First-principles data

According to r²SCAN, LuMnCo4 (P63mc) has a density of 9.55 g/cm³, an energy above competing phases of -28 meV/atom, a cohesive energy of 4.60 eV/atom and a states at Fermi level of 0.75 per eV per atom.